Simulation summary

[r2SCAN] diffusion of the interstitial C along the Σ3 (111)[1-10] symmetric tilt grain boundary in CsCl-type NiAl (remark: not checked against measurements): point-defect segregation energy from bulk NiAl (negative if exothermic) = -1.32 eV